DFT results

| formula | case | theory | remark | result |
|---|---|---|---|---|
| reaction AlCl3(g) + SiHCl3(g) → Al(SiCl3)Cl2(g) + HCl(g) | - | r²SCAN-D4//ωB97X-D3(BJ) | not checked against measurements; the saddle lies below the separated products | enthalpy of activation at 298 K (singlet pathway, from separated reactants) 140.7 kJ/mol |
| the gas-phase reaction ZnCl(NiPr2) → ZnCl(NHiPr) + propene | - | ωB97M-V//PBE0-D3(BJ) | not checked against measurements | one-step activation enthalpy at 298 K 268.0 kJ/mol; single-step Gibbs free energy barrier at 298 K and 1 bar 270 kJ/mol; single-step Gibbs free energy barrier at 500 K and 1 bar 272 kJ/mol; single-step Gibbs free energy barrier at 700 K and 1 bar 273 kJ/mol |
| gas-phase reaction Hf(CH3O)(MeCp)2(CH3) + HOSiH2OSiH2OH → Hf(OSiH2OSiH2OH)(CH3O)(MeCp)2 + CH4 | second reactant: a molecular model of a pair of neighbouring silanols; surface modeled: silica | PBE0-D3(BJ)//ωB97X-D3(BJ) | not checked against measurements; a proton relay through the neighboring OH wasn't searched, and can be far lower | enthalpy of activation at 298 K (singlet pathway, from separated reactants) -1.0 kJ/mol |
| In(CH$_3$)$_3$ + SiH$_2$I$_2$ → In(CH$_3$)$_2$I + SiH$_2$ICH$_3$ (gas-phase ligand exchange) | - | ωB97M-V//ωB97X-D3(BJ) | not checked against measurements | enthalpy of activation at 298 K (singlet pathway, from separated reactants) 64.3 kJ/mol |
| gas-phase reaction IrHF2 → IrF + HF | - | ωB97M-V//PBE0-D3(BJ) | not checked against measurements; the saddle lies below the separated products | one-step activation enthalpy at 298 K 148.0 kJ/mol; single-step Gibbs free energy barrier at 298 K and 1 bar 147 kJ/mol; single-step Gibbs free energy barrier at 500 K and 1 bar 146 kJ/mol; single-step Gibbs free energy barrier at 700 K and 1 bar 146 kJ/mol |
| gas-phase formation of Ta(SiH$_3$)(CH$_3$)$_2$Cl$_2$ and CH$_4$ from Ta(CH$_3$)$_3$Cl$_2$ and SiH$_4$ by silylation | - | r²SCAN-D4//ωB97X-D3(BJ) | not checked against measurements | enthalpy of activation at 298 K (singlet pathway, from separated reactants) 111.9 kJ/mol |
| gas-phase reaction Si(OtBu)4 → Si(OH)(OtBu)3 + Me2C=CH2 | - | PBE0-D3(BJ) | not checked against measurements | one-step activation enthalpy at 298 K 224.9 kJ/mol; S$_{TS}$ − S$_{reactants}$ at 298 K and 1 bar, single step 25 J/(mol K) |
| gas-phase reaction SbH2(SH) → SbH + H2S | - | r²SCAN-D4//PBE0-D3(BJ) | not checked against measurements; the products need a change of spin | one-step activation enthalpy at 298 K 163.0 kJ/mol |
| gas-phase reaction SeH(OH) → Se + H2O | - | ωB97M(2)//PBE0-D3(BJ) | not checked against measurements; the products need a change of spin | one-step activation enthalpy at 298 K 176.4 kJ/mol |
| the gas-phase reaction cyclo[CH(SiI3)CHCHCHCH] → cyclo[CHCHCHCHCHI] + SiI2 | - | r²SCAN-D4//PBE0-D3(BJ) | the same calculation in ωB97M-V missed its lab check on main-group barriers; the saddle lies below the separated products | ΔH‡(298 K), single step 228.4 kJ/mol |
| gas-phase reaction PtCp2 + H2O → PtCp(OH) + CpH | - | r²SCAN-D4//PBE0-D3(BJ) | not checked against measurements; the saddle lies below the separated products; the barrier from the reactants' complex may be much higher | single-step enthalpy of the transition state relative to separated reactants at 298 K 31.0 kJ/mol |
| the gas-phase oxidative addition Rh(acac)(cod) + H2 → RhH2(acac)(cod) | acac: acetylacetonate, cod: 1,5-cyclooctadiene | ωB97M-V//ωB97X-D3(BJ) | this method missed its lab check on activation energies | enthalpy of activation at 298 K (singlet pathway, from separated reactants) 78.3 kJ/mol |
| the gas-phase reaction GaMe2(NEtMe) → GaMe2(NHMe) + C2H4 | - | CCSD(T)//PBE0-D3(BJ) | not checked against measurements | one-step activation enthalpy at 298 K 285.1 kJ/mol |
| the gas-phase reaction Al(iPr)3 + NH3 → Al(iPr)2(NH2) + C3H8 | - | r²SCAN-D4//PBE0-D3(BJ) | not checked against measurements; the barrier from the reactants' complex may be much higher | single-step enthalpy of the transition state relative to separated reactants at 298 K -19.0 kJ/mol |
| gas-phase reaction InCl2(NHtBu) → InCl2(NH2) + Me2C=CH2 | - | PBE0-D3(BJ) | not checked against measurements | one-step activation enthalpy at 298 K 254.2 kJ/mol; S$_{TS}$ − S$_{reactants}$ at 298 K and 1 bar, single step 4 J/(mol K) |
| gas-phase reaction ZrEt4 → ZrHEt3 + C2H4 | - | ωB97M(2)//ωB97M-V | not checked against measurements; the saddle lies below the separated products | one-step activation enthalpy at 298 K 89.6 kJ/mol |
| gas-phase reaction MoCl5 + Si(OH)(CH3)(OSiH3)2 → Mo(OSi(CH3)(OSiH3)2)Cl4 + HCl | second reactant: a molecular model of a silanol beside a methyl; surface modeled: a low-k organosilicate | PBE0-D3(BJ)//ωB97X-D3(BJ) | not checked against measurements | doublet TS enthalpy relative to isolated reactants (T = 298 K) -16.3 kJ/mol |
| the gas-phase reaction Hf(OMe)4 + HF → HfF(OMe)3 + MeOH | - | r²SCAN-D4//PBE0-D3(BJ) | not checked against measurements; the saddle lies below the separated products; the reactants first form a complex; the barrier from the reactants' complex may be much higher | single-step enthalpy of the transition state relative to separated reactants at 298 K -52.0 kJ/mol |
| gas-phase reaction CH3CH(CH3)NHCCH → CH3CHCH2 + CHCNH2 | - | optB88-vdW//PBE0-D3(BJ) | the same calculation in ωB97M-V missed its lab check on main-group barriers | ΔH‡(298 K), single step 233.0 kJ/mol |
| gas-phase reaction RuHF4 → RuF3 + HF | - | r²SCAN-D4//PBE0-D3(BJ) | not checked against measurements; a lower saddle may have been missed | one-step activation enthalpy at 298 K 74.3 kJ/mol |
| gas-phase reaction SiH3(NHiPr) → SiH2 + iPrNH2 | - | PBE0-D3(BJ) | not checked against measurements; the saddle lies below the separated products | one-step activation enthalpy at 298 K 270.6 kJ/mol; S$_{TS}$ − S$_{reactants}$ at 298 K and 1 bar, single step -6 J/(mol K) |
| gas-phase reaction SiH2Cl2 → SiHCl + HCl | - | r²SCAN+rVV10//PBE0-D3(BJ) | the same calculation in ωB97M-V missed its lab check on main-group barriers; the saddle lies below the separated products | ΔH‡(298 K), single step 279.2 kJ/mol |
| gas-phase reaction AlHCl2 → AlCl + HCl | - | CCSD(T)//PBE0-D3(BJ) | the same calculation in ωB97M-V missed its lab check on main-group barriers | ΔH‡(298 K), single step 292.5 kJ/mol |
| the gas-phase reaction TiCp(OMe)3 + NH3 → TiCp(NH2)(OMe)2 + MeOH | - | r²SCAN-D4//PBE0-D3(BJ) | not checked against measurements; the saddle lies below the separated products; the barrier from the reactants' complex may be much higher | single-step enthalpy of the transition state relative to separated reactants at 298 K 58.5 kJ/mol |
| vapor-phase conversion of Co(CH$_2$CHCH$_2$)(CO)$_2$ into CoH(CH$_2$CHCH$_2$)(NH$_2$)(CO)$_2$ via NH$_3$ oxidative addition | - | PBE0-D3(BJ)//ωB97X-D3(BJ) | the same calculation in ωB97M-V missed its lab check on activation energies | enthalpy of activation at 298 K (singlet pathway, from separated reactants) 149.4 kJ/mol |
| gas-phase reaction ZnMe(nPr) → ZnHMe + propene | - | r²SCAN-D4//PBE0-D3(BJ) | not checked against measurements | one-step activation enthalpy at 298 K 165.6 kJ/mol |
| the gas-phase reaction BH2I → BI + H2 | - | PBE0-D3(BJ) | the same calculation in ωB97M-V missed its lab check on main-group barriers | ΔH‡(298 K), single step 352.7 kJ/mol; transition-state entropy relative to reactants at 298 K and 1 bar, one step 8 J/(mol K) |
| gas-phase reaction BF3 + NH3 → BF2(NH2) + HF | - | ωB97M(2)//PBE0-D3(BJ) | not checked against measurements; the barrier from the reactants' complex may be much higher | single-step enthalpy of the transition state relative to separated reactants at 298 K 63.1 kJ/mol |
| gas-phase reaction Nb(NEt2)5 → Nb(NHEt)(NEt2)4 + C2H4 | - | ωB97M(2)//PBE0-D3(BJ) | not checked against measurements | one-step activation enthalpy at 298 K 269.9 kJ/mol |
| gas-phase reaction AlH2(MeCp) → AlH3 + cyclo[C(CH2)CHCHCHCH] | - | rev-vdW-DF2//PBE0-D3(BJ) | the same calculation in ωB97M-V missed its lab check on main-group barriers; the saddle lies below the separated products; a bond opens before this saddle, over an unknown barrier | ΔH‡(298 K), single step 161.0 kJ/mol |
| gas-phase reaction SbH2(OEt) → SbH + EtOH | - | ωB97M(2)//PBE0-D3(BJ) | not checked against measurements; the products need a change of spin | one-step activation enthalpy at 298 K 195.3 kJ/mol |
| gas-phase formation of Zn(C$_2$H$_5$)(SiH$_3$) and SiH$_3$CH$_2$CH$_3$ from Zn(C$_2$H$_5$)$_2$ and Si$_2$H$_6$ by silylation | - | r²SCAN-D4//ωB97X-D3(BJ) | not checked against measurements | enthalpy of activation at 298 K (singlet pathway, from separated reactants) 112.9 kJ/mol |